DFT results

GFN1-xTB (tight binding) run on B2NP [P-6m2, No. 187], under 1.5 GPa pressure (remark: doubtful: it relaxed to a cell whose proportions differ from the given one's by over 8%) finished: V/N = 11.3 Å³/atom
PET-MAD-S 1.6 (machine-learned potential) run on Sc2TaVO8 [I-4], +3% biaxial strain in the (001) plane, other dimensions held finished: total energy per atom referenced to zero strain = 24.54 meV atom⁻¹, mean in-plane normal stress in the tension-positive convention = 11.16 GPa
r2SCAN meta-GGA run on InAl2Sb2As [P3m1, No. 156], under 6 GPa pressure finished: V/N = 26.7 Å³/atom
DFT (PBEsol) run on Li2NiTiS4 [P2/m, No. 10] finished: V/N = 15.2 Å³/atom
PBE+D3(BJ) run on Mo4SSe7 [P3m1, No. 156], -3.6% equibiaxial strain in (0001), other strain components zero finished: avg. NN distance rNN = 2.484 Å, smallest first-neighbour distance of selenium = 2.502 Å, longest Se bond length in the first coordination shell = 2.510 Å
GFN1-xTB (tight binding) run on 39R-SiC [R3m, No. 160] finished: average electron effective mass = 0.66 m_0; vs expt.: SiC (phase not stated): electron mass 0.6 m_e (mean value)
rev-vdW-DF2 run on GaP [P-6m2, No. 187], under 1.5 GPa pressure finished: N(E) within ~0.2 eV of EF = 0.108 states/eV per atom, relative enthalpy ΔH vs. the P63/mmc polymorph = -35.32 meV atom⁻¹
SevenNet-l3i5 (machine-learned potential) run on CdCoO2 [Pmmm, No. 47] finished: V/N = 12.0 Å³/atom